Calculated properties

* Cd3BeSe4 (P-43m): a model fitted to full electron-phonon transport (PBEsol, on bands fitted to HSE06's) maximum n-type power factor 5.4 μW/(cm K²)
* Cs₂Zn₃SnP₄ (Cm): r2SCAN+rVV10 magnetic moment 0.00 μB/atom
* ordered Sn₀.₂₅Ge₀.₅Si₀.₂₅ (I4̄2d): r²SCAN B0 68 GPa
* rutile TiO2 (P42/mnm): Boltzmann equation in r2SCAN average phonon broadening relative to mode frequency at 300 K from the BTE with the r2SCAN functional 19.40 %
* AgIn₅Te₈ (P4̄2m), gap: HSE06, wavelength: 589, thickness: 500: r2SCAN+rVV10 with independent particles and HSE06's gap, at long wavelengths long-wavelength refractive index (IPA) 3.02, long-wavelength birefringence in the independent-particle approximation 0.048
* Y3SnC (Pm-3m): the Boltzmann equation for a metal (r2SCAN, scaled by Ziman's formula, with PBEsol's spin-orbit correction) electrical resistivity due to phonon scattering at 77 K in the Ziman approximation, using r2SCAN with any correction for spin-orbit interaction 5.07 μΩ cm
* PtP₃ (Im3̄): r²SCAN B0 141 GPa
* rock-salt CaO (Fm-3m): r2SCAN+rVV10 modulus of elasticity in shear 84 GPa, Young's modulus 204 GPa [experiment: shear modulus = 81 GPa, Young's modulus = 181 GPa (polycrystal, 273 K)]
* ScSbTe3 (R3m): r²SCAN high-frequency dielectric constant ε∞ (r2SCAN) 17.87
* TiGe₂O₆ (C2/c), (100) surface plane: r²SCAN surface energy σ 0.66 J m-2
* ScSi2 (Cmcm): r²SCAN ρ 3.32 g cm⁻³, energy relative to the most stable decomposition products 73 meV/atom, cohesive energy 4.96 eV atom⁻¹, density of states at the Fermi level 0.35 per eV per atom
* CsP3O8 (P-1): r2SCAN+rVV10 E_f -2.26 eV atom⁻¹
* Y₅AgTe₄ (I4/m): r²SCAN magnetic moment 0.00 μB/atom
* LiVF₃ (R3c), (011̄2) surface plane: r2SCAN+U (remark: may be polar) surface energy σ 0.78 J m-2
* Ti₃AlC (P4/mbm): r²SCAN intrinsic resistivity at 300 K 40.2 μΩ cm
* cadmium carbodiimide (R3̄m): Boltzmann equation in r2SCAN fraction of the phonon thermal conductivity carried by interband tunneling at 300 K (r2SCAN BTE) 8.00 %, lattice thermal conductivity anisotropy ratio κ_max/κ_min at 300 K (BTE, r2SCAN) 1.66, lattice thermal conductivity along the least conductive direction at 300 K (r2SCAN) 5.50 W m-1 K-1, average phonon broadening relative to mode frequency at 300 K from the BTE with the r2SCAN functional 4.60 %, average κL at 300 K (BTE, r2SCAN) 6.75 W m-1 K-1